B- and P-doped silica glass with B:P:Si = 3:2:14 (simulated as Si28B6P4O75), reaction Si-O + HBr → Si-Br + H-O of one molecule with one Si-O bond, at a typical Si–O–Si linkage of 142°, breaking bond 1.62 Å, target Si bonded to 4 O, leaving O to 2 Si; r²SCAN+rVV10 (remark: the glass is a bond-switching model; rough, as the saddle's unstable mode wasn't resolved; the attacked bond doesn't fully break); zero-point correction to the transition-state energy (relative to the free gas and the empty glass): 0.09 eV